First-principles data

tetragonal CoNiCa$_2$O$_6$ (space group I4/m, tetragonal) | r2SCAN+U | interband ε2 (0.5 eV): 20 | interband ε2 (0.75 eV): 16 | interband ε2 (1 eV): 18 | interband ε2 (1.25 eV): 14 | interband ε2 (1.5 eV): 9.4 | interband ε2 (2 eV): 11
orthorhombic Rh$_3$Sc$_2$Si$_5$ (space group Ibam, orthorhombic) | r2SCAN | reflectance (450 nm): 45 % | reflectance (550 nm): 43 % | reflectance (633 nm): 45 % | reflectance (650 nm): 46 %
tetragonal PtMo$_2$Ti$_3$ (space group P4/mmm, tetragonal) | r2SCAN | interband ε2 (0.5 eV): 117 | interband ε2 (0.75 eV): 68 | interband ε2 (1 eV): 53 | interband ε2 (1.25 eV): 41 | interband ε2 (1.5 eV): 33 | interband ε2 (2 eV): 22
cubic CaNaCs$_2$F$_6$ (space group Fm$\bar{3}$m, cubic) | r2SCAN | field gradient Vzz (Cs): 0.00 ×10²¹ V/m² | field gradient Vzz (Na): 0.00 ×10²¹ V/m² | field gradient Vzz (Ca): 0.00 ×10²¹ V/m² | field gradient Vzz (F): -2.71 ×10²¹ V/m² | field gradient's asymmetry (F): 0.00